harmonic transition-state theory on rev-vdW-DF2 gives the reaction Ru(cymene)(tmm)* → Ru(cyclo[C(CH(CH3)2)CHCHC(CH2)CHCH])(tmm)* + H* on Ru(0001) precovered with 10.1 H per nm² (1.59 nm² cell, cymene: p-cymene, tmm: trimethylenemethane) (remark: this method missed its lab check on clean surfaces' barriers; the search may have missed a lower arrangement of the layer; any barrier to entering the layer is left out; may be too fast, as any rise to the separated fragments isn't counted) a log10 of the reactive sticking probability at 300 °C, assuming no blocking by the layer of 0.0.

one-shot HSE06 on r2SCAN+rVV10 orbitals and geometries gives an unsupported 3-cation-layer (111) slab cleaved from ferroelectric o-HfO2 (Pca21) (polar axis c, with 4 × (O replaced by 2 F) on each face per 45 Å² cell, faces named by its polarization as cut) (remark: not checked against measurements) an energy of the parent bulk crystal relative to the bulk monoclinic (P21/c) phase of 71.9 meV per cation.

ωB97X-D3(BJ) gives gaseous SbH2(NCO) (name: dihydrido(isocyanato)antimony) a zero-point energy of 0.743 eV, a lowest harmonic frequency of 42 cm⁻¹ and a maximum harmonic wavenumber ν̃_max of 2336 cm⁻¹.

r2SCAN + transition-state theory with a kT/h prefactor gives silicon dangling bond with two Si neighbors and one O neighbor, near the interface between Si(001) and HfO2 (0.4 Å into the Si from interface 1, the upper (001) face of Si against HfO2, total charge 0, reaction: Si• + H2O → Si-OH + H) (remark: one path at one site in one model; the released atom ends up bonded, not free; not checked against measurements) an order of magnitude, log10(k/s⁻¹), of the forward rate with zero-point vibrational energy correction at 125 °C of -2.1, an order of magnitude, log10(k/s⁻¹), of the forward rate with zero-point vibrational energy correction at 400 °C of 4.2, a common logarithm of the zero-point-corrected back-reaction rate in s⁻¹ at 125 °C of -7.4 and a common logarithm of the zero-point-corrected back-reaction rate in s⁻¹ at 400 °C of 1.1.

scalar-relativistic ωB97M-V predicts that the Ar + Au system (two neutral atoms in free space) (lowest electronic state found, relative to the separate atoms) (remark: not checked against measurements) has an interaction energy at a separation of 2.2 Å of 1.131 eV, an interaction energy at a separation of 2.4 Å of 0.547 eV, an interaction energy at a separation of 2.6 Å of 0.259 eV, an interaction energy at a separation of 2.8 Å of 0.111 eV and an interaction energy at a separation of 3 Å of 0.035 eV.

scalar-relativistic LDA predicts that the Ar + Fe system (two neutral atoms in free space) (lowest electronic state found, head-on collision, by centre-of-mass energy) (remark: not checked against measurements) has an internuclear separation at closest approach for E = 1000 eV of 0.4822 Å and an internuclear separation at closest approach for E = 3000 eV of 0.3236 Å.

harmonic transition-state theory on RPBE//rev-vdW-DF2 predicts that scission of surface-bound Sc(C2H4)Br2 into surface-bound ScBr2 and C2H4 on the Al/Sc termination of Al3Sc(111) has a lg(k_fwd/s⁻¹) at 200 °C of 11.0, a lg(k_fwd/s⁻¹) at 300 °C of 11.6, a lg(k_fwd/s⁻¹) at 400 °C of 12.1 and a 300 °C reverse rate constant per site at unit coverages, log10(k/s⁻¹) of 11.9.

DFT-LDA gives Sc-doped rutile TiO2 with 2 Sc replacing Ti and 1 O vacancy per 8 formula units (lowest arrangement found, (110) film at 0% biaxial strain, space group Imm2, the ideal rutile cell's axes a ≤ b) (remark: the same calculation in r2SCAN+rVV10 missed its lab check; for one orientation of the dopants; r2SCAN+rVV10 missed a lab check of how strain shifts anatase's soft mode; undoped rutile TiO2 comes out much too soft) an a-axis soft-mode frequency of 225 cm⁻¹, an ω_soft (E ∥ b) of 225 cm⁻¹, a soft-mode frequency along the c axis of 275 cm⁻¹, a soft-mode fraction of the ionic dielectric tensor component ε_ion,aa of 0.39, a soft-mode fraction of the ionic dielectric constant along b of 0.39 and a c-axis soft-mode contribution normalized to the c-axis ionic dielectric constant of 0.50.